Calculated properties

Nb on Cd2SeTe(001) by r2SCAN meta-GGA => interface energy 0.19 J/m²